Computed values

hexagonal IrBa (P63/mmc) by PBEsol, from the Fermi surface → mean plasma frequency 4.97 eV
cubic PtCaSr (F-43m), wavelength: 633, thickness: 10 by PBEsol → colour coordinate a* -13, CIELAB yellow-blue coordinate b* 33, C* (CIE L*C*h) 35, solar absorptivity of a planar surface 44 %, daylight transmittance at a film thickness of 10 nm 46 %, hyperbolic window width ΔE 0.00 eV
hexagonal HgSrSi (P63/mmc) by r²SCAN → signed spin polarisation of the current (majority +, minority −) 0.0 %
AlB2 (P6/mmm) by PBEsol → room-temperature resistivity 4 uOhm cm
hexagonal Ga2Ac (P6/mmm) by r2SCAN+rVV10 → formation energy from the elements -0.8 eV atom⁻¹
monoclinic PbCaO2 (C2/c) by r²SCAN → εs 49
orthorhombic OsTc2Ta2Zr (Cmmm) by r²SCAN → volume per atom 16 A^3/atom
Li3TlN (P3m1) by r2SCAN+rVV10 → hyperbolic window width ΔE 0.57 eV, C* (CIE L*C*h) 4, lightness in CIE L*a*b* colour space 78, colour coordinate a* 0.00, CIELAB yellow-blue coordinate b* 4, lowest plasma energy ħω_p over all polarisations 1.54 eV